Computed values

Compound  Symmetry  System  Theory  Remark  Defect formation energy E^f for a mid-gap Fermi level [eV]
spinel MgSc2Se4  -  interstitial H atom (H_i), in the growth that favours it most  r2SCAN with HSE06 band edges  -  1.63
4H-SiC  -  interstitial Cl atom (Cl_i), in the growth that favours it most  r2SCAN with HSE06 band edges  -  9.91
Bi6TeO12  R-3, no. 148  substitutional Sn impurity at the Bi site (SnBi), in the growth that favours it most  r2SCAN+rVV10 with HSE06 band edges  -  1.54
RbSbS2  P-1  Cr on Sb's site, site 2i at 0.28 0.99 0.59, in the growth that favours it most  r2SCAN+rVV10 with HSE06 band edges  further charges may be stable  1.16